At the HSE level, a (11-20)-oriented surface of Cs4RbCuSb2 (space group R-3m) (film thickness 12.7 Å) shows a computed direct gap E_g,dir of 0.722 eV.

At the r2SCAN+D4 level, ordered Ga0.875Al0.125Se (space group P3m1) shows a computed maximum gap around the Fermi energy of 1.427 eV and a computed E_gap (HOMO-LUMO) of 1.427 eV.

At the PET-OMat-S (machine-learned potential) level, Rb3K2CuAsP (space group R3m) shows an E_form of -0.28 eV atom⁻¹.

According to r²SCAN, ScFeCo2Sb2 (space group Pmn2_1) (remark: without LO-TO splitting) has a highest-frequency Γ mode without LO–TO splitting of 276 1/cm.

According to PBEsol+D3, a (001)-oriented surface of GaP (space group P4_2/mnm) (film thickness 7.7 Å) has an E_vac − E_VBM of 5.51 eV. Experimentally, GaP (F-43m) has an ionisation energy of 6 eV (approximate).

At the r²SCAN level, the neutral zirconium self-interstitial in fcc Zr (supercell size: 27 atoms) shows a largest displacement of a host atom of 0.340 Å.

At the PET-OMat-S (machine-learned potential) level, the (11-20) surface of Mo2Ru3Ni (space group P3m1) (5.4 Å film) shows a surface energy per unit area of 2.58 J m⁻².

At the DFT-LDA level, L12 VPd3 shows a N(E) within ~0.4 eV of E_F of 1.047 states/eV per atom, a spin polarization around the Fermi energy of 73.29 % and a largest local spin magnetic moment μ_spin of 1.395 μB.

At the HSE level, a (001)-oriented surface of ScMnGe (space group I4/mmm) (film thickness 13.4 Å) (remark: doubtful: it includes the strain energy of another functional's geometry) shows a surface energy per unit area of 1.18 J m⁻².

According to r2SCAN+SOC, a (10-10)-oriented surface of TaAs (space group P6_3/mmc) (film thickness 17.3 Å) has a workfunction of 4.45 eV.

According to HSE, a (110)-oriented surface of KIn2ClBr2 (space group I4/mmm) (film thickness 6.4 Å) has a computed direct gap E_g,dir of 3.379 eV.

At the MS-PBEl level, Ti2Mo6CN3 (space group C2) shows a N(E) within ~0.4 eV of E_F of 0.455 states/eV per atom.